Simulation summary

r2SCAN+rVV10 predicts that a neutral Al atom on Ge's site in Cl-covered Ge(001)-2×1 (1.28 nm² cell) (remark: this method missed its lab check) has a segregation energy from the ninth atomic layer to the sixth atomic layer (negative if favourable) of 0.00 eV and a segregation energy from the ninth atomic layer to the top atomic layer, with that site's Cl gone to the gas as ½ Cl2 (negative if favourable) of 1.84 eV.